Compound & Space group & System & Method & Remark & Result \\
\hline
3R-AlAgO2 & - & -1.5% [11-20] uniaxial strain & HLE16 & - & onset of strong absorption (10 per μm) 3.747 eV; reflectance at 589 nm 12.58 %; refractive index at 589 nm 2.099; extinction coefficient at 589 nm 0.000; refractive index at 193 nm 1.247; extinction coefficient at 193 nm 1.039 \\
CuRh2Ge & No. 225 & - & DFT (PBEsol) & - & bulk modulus 228 GPa \\
Ta2PbBaO6 & No. 123 & (001) plane strained biaxially by +2% & MACE-MPA-0 (machine-learned potential) & - & volume 14.3 Å³ per atom \\
PbCdLa & No. 186 & - & DFT (PBEsol) & - & bulk modulus 54 GPa \\
Zn2KF5 & No. 71 & - & hybrid DFT (HSE06) & - & computed smallest direct gap 6.765 eV \\
Pb3P2Se6 & P-3 & +2% uniaxial strain along [1-100], other dimensions held & hybrid DFT (HSE06) & - & mean distance to the nearest neighbour 2.495 Å; shortest distance from P to its first shell of neighbours 2.266 Å; longest distance from P to its first shell of neighbours 2.270 Å \\
TaLaSr2O6 & No. 148 & - & DFT (r2SCAN) & - & shear modulus (Hill average) 47.12 GPa; Young's modulus (Hill average) 126.2 GPa; elastic constant C11 233.0 GPa; elastic constant C12 114.2 GPa; elastic constant C13 76.41 GPa \\
Co4Ru2NbTa & No. 25 & - & MACE-MPA-0 (machine-learned potential) & without LO-TO splitting & highest zone-center phonon 222 cm⁻¹ \\
W7Nb & No. 123 & - & GFN1-xTB (tight binding) & - & volume 16.7 Å³ per atom \\
W2B & No. 140 & -2.25% [001] uniaxial strain & DFT (PBEsol) & - & density of states within about 0.2 eV of the Fermi level 0.590 states/eV per atom; energy relative to the unstrained cell 8.159 meV/atom; uniaxial stress, positive in tension -9.492 GPa \\
TiSiO4 & Pmmm & - & DFT (LDA) & - & hole mass (harmonic mean over directions) 2.000 m_e \\
AgTmSe2 & No. 113 & - & MS-B86bl & doubtful: it includes the strain energy of another functional's geometry & formation energy -1.10 eV per atom \\
TiZrBaO5 & No. 15 & cell parameters taken from BaZrGeO5 & DFT (PBEsol) & - & computed smallest direct gap 3.537 eV \\
Zn2BeMg2Te5 & No. 119 & -0.8% [110] uniaxial strain & PET-OMAD-S (machine-learned potential) & - & energy relative to the unstrained cell 0.183 meV/atom; uniaxial stress, positive in tension -0.260 GPa \\
Be4Cd2Se3Te3 & No. 156 & (0001) plane strained biaxially by +1.6% & PET-OMAD-S (machine-learned potential) & - & volume 23.5 Å³ per atom \\
Ru8V & No. 139 & - & PET-OMat-S (machine-learned potential) & - & bulk modulus 278 GPa \\
AlIrTaLi & No. 216 & - & DFT (r2SCAN) & - & electron effective mass 0.33 electron masses \\
W2Ca3N6 & No. 139 & (001) plane strained biaxially by +2% & DFT (r2SCAN) & - & lattice constant a 3.971 Å; lattice constant c 19.47 Å; density 6.187 g/cm³; mean distance to the nearest neighbour 2.060 Å; shortest distance from W to its first shell of neighbours 1.800 Å; longest distance from W to its first shell of neighbours 2.020 Å \\
InPtTi & No. 189 & - & AM05 & - & magnetic moment 0.00 μB per atom \\
RuV5Ge2 & No. 115 & - & DFT (r2SCAN) & - & lattice constant a 4.706 Å; lattice constant c 4.758 Å; density 7.895 g/cm³; mean distance to the nearest neighbour 2.420 Å \\
Ni3Ir5 & No. 65 & - & SevenNet-0 (machine-learned potential) & - & bulk modulus 300 GPa \\
Tl2FeFCl3 & Immm & - & DFT (PBEsol) & not the ground state & formation energy -1.11 eV per atom \\
GaInLi2S4 & No. 121 & - & DFT (PBEsol) & - & volume 21.1 Å³ per atom \\
MoZrMg2N4 & No. 10 & - & SevenNet-0 (machine-learned potential) & without LO-TO splitting & highest zone-center phonon 555 cm⁻¹ \\